PET-OMat-S (machine-learned potential) gives tetragonal ScHfZnGa (space group No. 99) an E_form of -0.38 eV per atom.
DFT (PBEsol) gives tetragonal MgCdO2 (space group No. 122) (remark: doubtful) an orientationally averaged electronic relative permittivity εr,∞ of 4.419 and a directionally averaged long-wavelength refractive index of 2.102.
DFT (PBEsol) predicts that cotunnite hafnium oxide (under biaxial strain of -2.4% in the (001) plane) has a computed electronic band gap of 3.22 eV. In the lab, unstrained HfO2 (phase not stated) shows a band gap of 5.8 eV (approximate value).
DFT (PBEsol) gives triclinic Na2AsPS4 (space group No. 1) (uniaxial strain ∥ [001]: +2%) a strain energy of 0.400 meV per atom and a stress along the uniaxial loading direction (positive for tension) of 0.288 GPa.
DFT (r2SCAN) predicts that orthorhombic V2Al (space group No. 63) (pressure: 9 GPa) (remark: without LO-TO splitting) has a highest-frequency Γ mode without LO–TO splitting of 423 cm-1.
PBEsol+DMFT gives nickel orthosilicate spinel (under biaxial strain of -1.6% in the (110) plane) a largest local d moment surviving at long times in the paramagnet of 1.874 Bohr magnetons and a highest instantaneous on-site magnetic moment of the d electrons of 1.907 Bohr magnetons.
r2SCAN+rVV10 predicts that monoclinic TaNb3P4 (space group No. 8) has a computed electronic band gap of 0.00 eV.
MACE-MPA-0 (machine-learned potential) gives monoclinic Na2SbInTe4 (space group No. 10) a B0 of 25 GPa.